Calculated properties

1. bare Ru(0001) versus methylated amorphous SiO2 (a model of SiOCH), with 2.8 Si-CH3 and 1.4 OH per nm², initial uptake of bis(ethylcyclopentadienyl)ruthenium after the inhibitor trimethylamine (100 Pa; a layer with a one-molecule gap in each cell wherever it stays), precursor at 10 Pa: transition-state theory on r²SCAN+rVV10 (no better than guessing on published processes) (remark: this method missed its lab check on sticking probabilities; first steps on ideal surfaces, not a film's selectivity; one patch of a glass that a learned potential made; the slab may have a lower form; this approach missed its lab check on selectivity; uptake on Ru(0001) may be too high; uptake on SiOCH may be too high) log10 of the relative uptake rate on Ru(0001) versus SiOCH at 250 °C 18.6, log10 of the relative uptake rate on Ru(0001) versus SiOCH at 350 °C 15.6